First-principles data

compound	symmetry	system	method	50% thermal conductivity accumulation frequency [1/cm]	90% thermal conductivity accumulation frequency [1/cm]
full-Heusler Fe2TiGe	Fm-3m	at 300 K	DFT-r2SCAN	164	278